DFT results

Formula & Case & Method & Remark & Energy of the saddle point relative to the starting site, without zero-point energy [eV] \\
\hline
outward diffusion of O at the Al/Ni-terminated NiAl(110) surface & the most weakly bound atom of an adsorbed layer of 5.7 O atoms/nm² (4 per cell), with the others left on the surface, from its most stable site 2.15 to 4.3 Å deep to that up to 2.15 Å deep & RPBE on rescaled rev-vdW-DF2 geometries & not checked against measurements; not the effective barrier, as the route passes a lower minimum that would trap the atom & 0.25 \\
outward H diffusion at the Si-terminated h-MoSi₂(101̄1) surface & hydrogen at 1.4 atoms per nm², moving from its lowest energy minimum at depths of 2.15 to 4.3 Å to its lowest at depths up to 2.15 Å & BEEF-vdW on rescaled rev-vdW-DF2 geometries & not checked against measurements; not the effective barrier, as the route passes a lower minimum that would trap the atom & 0.11 \\
outward diffusion of O at the TiN(100) surface & 5.6 oxygen adatoms per square nanometer (4 per cell), all left on the surface but the most weakly bound, which reaches its best buried site no deeper than 2.15 Å from its best site 2.15 to 4.3 Å down & rev-vdW-DF2 & not checked against measurements; metastable, as a structure with a displaced host atom lies over 1 eV lower; the saddle leads to a state with a displaced host atom; not the effective barrier, as the route passes a lower minimum that would trap the atom & 1.77 \\
H diffusion from a deeper to a shallower site at Al/Ir-terminated IrAl(110) & least strongly bound atom of the H adlayer (9.8 nm⁻², 5 per cell), from its lowest-energy site within 2.15 Å below the surface to its lowest-energy adsorption site, other adatoms remaining on the surface & RPBE on rescaled rev-vdW-DF2 geometries & not checked against measurements; the saddle leads to a state with another adatom moved; not the effective barrier, as the route passes a lower minimum that would trap the atom & 0.12 \\
O in-diffusion at Si-terminated tetragonal WSi₂(112) & 1.2 × 10¹⁴ O atoms/cm², migration from the most favorable site no deeper than 2.15 Å to the most favorable one 2.15–4.3 Å deep & BEEF-vdW on rescaled rev-vdW-DF2 geometries & not checked against measurements; a host atom moved far off its site; not the effective barrier, as the route passes a lower minimum that would trap the atom & 1.30 \\
outward diffusion of O at the Si-terminated IrSi(011) surface & axes b < a < c, the most weakly bound atom of an adsorbed layer of 5.1 O atoms/nm² (4 per cell), with the others left on the surface, from its most stable site up to 2.15 Å deep to that on the surface & rev-vdW-DF2 & not checked against measurements; the layer reconstructs the surface, and other reconstructions may be lower; a whole plane shifted sideways, so it may depend on the slab's size; metastable, as a structure with another adatom moved lies lower; the saddle leads to a state with another adatom moved; not the effective barrier, as the route passes a lower minimum that would trap the atom & 0.28 \\
H diffusion from a deeper to a shallower site at Co/Si-terminated CoSi(100) & hydrogen at 1.3 atoms per nm², moving from its lowest energy minimum at depths of 2.15 to 4.3 Å to its lowest at depths up to 2.15 Å & rev-vdW-DF2 & not checked against measurements; not the effective barrier, as the route passes a lower minimum that would trap the atom & 0.31 \\
outward diffusion of N at the Al-terminated RuAl(100) surface & the most weakly bound atom of an adsorbed layer of 9.8 N atoms/nm² (7 per cell), with the others left on the surface, from its most stable site up to 2.15 Å deep to that on the surface & r2SCAN+rVV10 on rescaled rev-vdW-DF2 geometries & not checked against measurements; not the effective barrier, as the route passes a lower minimum that would trap the atom & 2.19 \\
penetration of atomic hydrogen into the silicon-terminated (101̄2) surface of TaSi₂ & H overlayer of areal density 9.8 nm⁻² (10 atoms per cell), most weakly held atom penetrating from its optimal site no more than 2.15 Å beneath the surface to its optimal site 2.15 to 4.3 Å beneath it, remainder left adsorbed & rev-vdW-DF2 & not checked against measurements; metastable, as a structure with another adatom moved lies lower; the saddle leads to a state with another adatom moved; not the effective barrier, as the route passes a lower minimum that would trap the atom & 0.48 \\
inward diffusion of B at the Mo(100) surface & 1.3 B atoms/nm², from its most stable site up to 2.15 Å deep to that 2.15 to 4.3 Å deep & RPBE on rescaled rev-vdW-DF2 geometries & not checked against measurements; a host atom moved far off its site; metastable, as a structure with a displaced host atom lies lower; not the effective barrier, as the route passes a lower minimum that would trap the atom & 2.31 \\
outward diffusion of O at the Pt(111) surface & the most weakly bound atom of an adsorbed layer of 10.6 O atoms/nm² (5 per cell), with the others left on the surface, from its most stable site 2.15 to 4.3 Å deep to that up to 2.15 Å deep & rev-vdW-DF2 & not checked against measurements; the layer reconstructs the surface, and other reconstructions may be lower; a whole plane shifted sideways, so it may depend on the slab's size; metastable, as a structure with a displaced host atom lies lower; the saddle leads to a state with a displaced host atom; not the effective barrier, as the route passes a lower minimum that would trap the atom & 0.18 \\
outward diffusion of F at the Cu(111) surface & the most weakly bound atom of an adsorbed layer of 5.9 F atoms/nm² (3 per cell), with the others left on the surface, from its most stable site 2.15 to 4.3 Å deep to that up to 2.15 Å deep & r2SCAN+rVV10 on rescaled rev-vdW-DF2 geometries & not checked against measurements; a host atom moved far off its site; metastable, as a structure with a displaced host atom lies lower; a lower minimum on the inner side makes the barrier from there higher; the saddle leads to a state with a displaced host atom; not the effective barrier, as the route passes a lower minimum that would trap the atom & 0.00 \\
N diffusion from a deeper to a shallower site at Al/Rh-terminated RhAl(110) & least strongly bound atom of the N adlayer (5.3 nm⁻², 4 per cell), from its lowest-energy site within 2.15 Å below the surface to its lowest-energy adsorption site, other adatoms remaining on the surface & RPBE on rescaled rev-vdW-DF2 geometries & not checked against measurements; the highest saddle may be that of a move along the surface; not the effective barrier, as the route passes a lower minimum that would trap the atom & 0.33 \\
inward diffusion of P at the Co/Si-terminated CoSi2(110) surface & 1.2 P atoms/nm², from its most stable site up to 2.15 Å deep to that 2.15 to 4.3 Å deep & RPBE on rescaled rev-vdW-DF2 geometries & not checked against measurements; the saddle leads to a state with a displaced host atom; not the effective barrier, as the route passes a lower minimum that would trap the atom & 0.12 \\
oxygen in-diffusion at Ru(101̄0) & 1.4 × 10¹⁴ O atoms/cm², migration from the most favorable site no deeper than 2.15 Å to the most favorable one 2.15–4.3 Å deep & rev-vdW-DF2 & not checked against measurements; not the effective barrier, as the route passes a lower minimum that would trap the atom & 1.82 \\
B diffusion from a deeper to a shallower site at Al/Co-terminated CoAl(110) & boron at 1.5 atoms per nm², moving from its lowest energy minimum at depths of 2.15 to 4.3 Å to its lowest at depths up to 2.15 Å & BEEF-vdW on rescaled rev-vdW-DF2 geometries & not checked against measurements; a whole plane shifted sideways, so it may depend on the slab's size; not the effective barrier, as the route passes a lower minimum that would trap the atom & 0.58 \\